First-principles data

bare (110) face of tungsten, reaction Mo(PhEt)2 → C16H19Mo* + H* (by C-H scission; Mo(PhEt)2 = bis(ethylbenzene)molybdenum) at a full inhibitor layer of acetylacetone (enol) (bound by Hacac → C5H7O2* + ½ H2; 2.7 per nm²), less one molecule per cell,, 1.48 nm² cell, gas at 10 Pa by transition-state theory on r2SCAN+rVV10 (remark: not checked against measurements; with estimated vibrations) -> Arrhenius activation energy of the reaction from the adsorbed state (250 °C) 0.03 eV, log10 of the prefactor of the reaction from the adsorbed state in s⁻¹ (250 °C) 13.1, log10 of the rate constant of the reaction from the adsorbed state in s⁻¹ (250 °C) 12.8, log10 of the reverse rate constant in s⁻¹ (250 °C) 2.4, log10 of the reaction probability per collision (250 °C) 0.0
amorphous SiO2 with 4.1 OH per nm², reaction O-H* + MoCl5 → O-MoCl4* + HCl at a full inhibitor layer of (tert-butyl)(dimethylamino)dimethylsilane (bound by SiMe2(tBu)(NMe2) + H* → SiC6H15* + C2H7N; 2.1 per nm²), less one molecule per cell,, 1.45 nm² cell, gas at 10 Pa by transition-state theory on rev-vdW-DF2//r2SCAN+rVV10 (remark: not checked against measurements; one patch of a glass that a learned potential made; the slab has a lower form; with estimated vibrations) -> Arrhenius activation energy of the reaction from the adsorbed state (400 °C) 0.87 eV, log10 of the rate constant of the reaction from the adsorbed state in s⁻¹ (400 °C) 6.7, log10 of the reverse rate constant in s⁻¹ (400 °C) 7.2, Arrhenius activation energy of desorption of the gaseous product (400 °C) 0.37 eV, log10 of the rate constant of desorption of the gaseous product in s⁻¹ (400 °C) 11.6, log10 of the reaction probability per collision (400 °C) -6.6
bare Mo(110), reaction MoCl5 → MoCl5* (between the inhibitors) at a full inhibitor layer of butanal (bound by butanal → C4H7O* + ½ H2; 5.9 per nm²), 1.54 nm² cell, gas at 10 Pa by transition-state theory on optB88-vdW//r2SCAN+rVV10 (remark: not checked against measurements; each molecule is taken to wait as the bound ion; from a constrained structure, not a true saddle; the adsorbed precursor is ionized, so this holds only at about one per cell; the inhibitors move aside, over an unknown barrier; the top may be a constrained point on the way into the layer; with estimated vibrations) -> Arrhenius activation energy of the reaction from the adsorbed state (400 °C) 1.06 eV, log10 of the rate constant of the reaction from the adsorbed state in s⁻¹ (400 °C) 4.3, log10 of the forward rate per site in s⁻¹, ignoring the reverse reaction (400 °C) 2.1
amorphous Si3N4 with surface densities of 4.3 NH2 and 4.3 NH per nm², reaction N-H* + HfCl4 → N-HfCl3* + HCl at a full inhibitor layer of acetic acid (bound by AcOH + NH2* → C2H3O2* + NH3; 4.3 per nm²), 1.16 nm² cell, gas at 10 Pa by transition-state theory on optB88-vdW//r2SCAN+rVV10 (remark: not checked against measurements; its edge-sharing tetrahedra may be unusually reactive; one patch of a glass that a learned potential made; the slab has a lower form; with estimated vibrations) -> Arrhenius activation energy of the reaction from the adsorbed state (250 °C) 2.09 eV, log10 of the rate constant of the reaction from the adsorbed state in s⁻¹ (250 °C) -7.0, log10 of the reverse rate constant in s⁻¹ (250 °C) 13.0, log10 of the reaction probability per collision (250 °C) -7.9
a-HfO2 (6.7 OH/nm²), reaction OH* + pyrrole → NC4H4* + H2O, 1.19 nm² cell, gas at 10 Pa by transition-state theory on r2SCAN+rVV10 (remark: this method missed its lab check on sticking probabilities; an approximate top, which may be no true saddle; one patch of a glass that a learned potential made) -> Arrhenius activation energy of the reaction from the adsorbed state (250 °C) 0.49 eV, log10 of the prefactor of the reaction from the adsorbed state in s⁻¹ (250 °C) 11.6, log10 of the rate constant of the reaction from the adsorbed state in s⁻¹ (250 °C) 6.8, log10 of the reverse rate constant in s⁻¹ (250 °C) 10.8, log10 of the reaction probability per collision (250 °C) -6.4
clean TiN(100), reaction [C4H9S]* + Ru(C6H6)(chd) → [C4H9S]Ru(C6H6)* + chd (Ru(C6H6)(chd) = (benzene)(1,3-cyclohexadiene)ruthenium) at a full inhibitor layer of butanethiol (bound by BuSH → C4H9S* + ½ H2; 5.6 per nm²), less one molecule per cell,, 1.78 nm² cell, gas at 10 Pa by transition-state theory on r2SCAN+rVV10 (remark: not checked against measurements; a higher saddle may lie on the way; from a constrained structure, not a true saddle; the reference layer relaxed to a lower form; with estimated vibrations) -> Arrhenius activation energy of the reaction from the adsorbed state (250 °C) 4.01 eV, log10 of the prefactor of the reaction from the adsorbed state in s⁻¹ (250 °C) 13.0, log10 of the rate constant of the reaction from the adsorbed state in s⁻¹ (250 °C) -25.6, log10 of the reaction probability per collision (250 °C) -38.7
Si(110):H with one Si–H bond per top-layer atom, reaction Si-H* + B2H6 → Si-B2H5* + H2, 1.25 nm² cell, gas at 10 Pa by transition-state theory on HSE06-D3(BJ)//r2SCAN+rVV10 (remark: r2SCAN+rVV10 missed its lab check on sticking probabilities; a lower path may exist) -> Arrhenius activation energy of the reaction from the adsorbed state (250 °C) 1.60 eV, log10 of the rate constant of the reaction from the adsorbed state in s⁻¹ (250 °C) -3.8, log10 of the reverse rate constant in s⁻¹ (250 °C) 8.3, log10 of the reaction probability per collision (250 °C) -16.9
amorphous Al2O3 with 7.2 OH per nm², reaction [C2H3O2]* + Mo(CO)6 → [C2H3O2]Mo(CO)5* + CO at a full inhibitor layer of acetic acid (bound by AcOH + OH* → C2H3O2* + H2O; 5.4 per nm²), less one molecule per cell,, 1.11 nm² cell, gas at 10 Pa by transition-state theory on HSE06-D3(BJ)//r2SCAN+rVV10 (remark: not checked against measurements; one patch of a glass that a learned potential made; the reference layer relaxed to a lower form; the slab has a lower form; with estimated vibrations) -> Arrhenius activation energy of the reaction from the adsorbed state (250 °C) 1.30 eV, log10 of the rate constant of the reaction from the adsorbed state in s⁻¹ (250 °C) -0.3, log10 of the reverse rate constant in s⁻¹ (250 °C) 8.0, log10 of the reaction probability per collision (250 °C) -10.6
amorphous Ta2O5 with 4.7 OH per nm², reaction [C4H9S]* + MoCl5 → Cl* + [C4H9S]MoCl4 at a full inhibitor layer of butanethiol (bound by BuSH + OH* → C4H9S* + H2O; 3.1 per nm²), 1.27 nm² cell, gas at 10 Pa by transition-state theory on optB88-vdW//r2SCAN+rVV10 (remark: not checked against measurements; a higher saddle may lie on the way; from a constrained structure, not a true saddle; one patch of a glass that a learned potential made; the products lie above the transition state; the slab has a lower form; with estimated vibrations) -> Arrhenius activation energy of the reaction from the adsorbed state (400 °C) 0.24 eV, log10 of the rate constant of the reaction from the adsorbed state in s⁻¹ (400 °C) 11.4
bare (0001) face of ruthenium, reaction Ru(EtCp)2 → C14H17Ru* + H* (by C-H scission; Ru(EtCp)2 = bis(ethylcyclopentadienyl)ruthenium) at a full inhibitor layer of pyridine (bound by pyridine → pyridine*; 2.5 per nm²), 1.57 nm² cell, gas at 10 Pa by transition-state theory on optB88-vdW//r2SCAN+rVV10 (remark: not checked against measurements; other bonds change too; the inhibitors move aside, over an unknown barrier; with estimated vibrations) -> Arrhenius activation energy of the reaction from the adsorbed state (250 °C) 1.05 eV, log10 of the rate constant of the reaction from the adsorbed state in s⁻¹ (250 °C) 2.7, log10 of the reverse rate constant in s⁻¹ (250 °C) 7.1, log10 of the reaction probability per collision (250 °C) -6.4
bare (111) face of copper, reaction HfCp(NMe2)3 → C11H22HfN3* + H* (by C-H scission; HfCp(NMe2)3 = (cyclopentadienyl)tris(dimethylamido)hafnium) at a full inhibitor layer of HCOOH (bound by HCOOH → CHO2* + ½ H2; 6.7 per nm²), less one molecule per cell,, 1.48 nm² cell, gas at 10 Pa by transition-state theory on rev-vdW-DF2//r2SCAN+rVV10 (remark: not checked against measurements; with estimated vibrations) -> Arrhenius activation energy of the reaction from the adsorbed state (250 °C) 0.32 eV, log10 of the rate constant of the reaction from the adsorbed state in s⁻¹ (250 °C) 10.0, log10 of the reverse rate constant in s⁻¹ (250 °C) 8.0, log10 of the reaction probability per collision (250 °C) -1.3
Cu2O(100) with 5.6 bridging OH/nm² (model of native copper oxide), reaction O-H* + MoCl5 → O-MoCl4* + HCl at a full inhibitor layer of (dimethylamino)trimethylsilane (bound by SiMe3(NMe2) + H* → SiC3H9* + C2H7N; 2.8 per nm²), less one molecule per cell,, 1.43 nm² cell, gas at 10 Pa by transition-state theory on optB88-vdW//r2SCAN+rVV10 (remark: not checked against measurements; with estimated vibrations) -> Arrhenius activation energy of the reaction from the adsorbed state (400 °C) 0.82 eV, log10 of the rate constant of the reaction from the adsorbed state in s⁻¹ (400 °C) 6.8, log10 of the reverse rate constant in s⁻¹ (400 °C) 8.9, log10 of the reaction probability per collision (400 °C) 0.0